1. SiN1.333 glass, iridium-on-silicon substitution: DFT-HSE06 (remark: this method missed its lab check in oxides; a learned potential made the glass; often inside a band) SD of vertical charge transition level from E_VBM across defect sites (q: 0 → +1) 0.14 eV, SD of vertical charge transition level from E_VBM across defect sites (q: -2 → -3) 0.44 eV